1. Nb [Im-3m, cubic], unsupported 0.7-nm-thick nanosheet with (110) faces, made, 3 atomic layers: r2SCAN optimized spacing between layers 1 and 2, counted from the top surface 2.281 Å, optimized spacing between layers 2 and 3, counted from the top surface 2.281 Å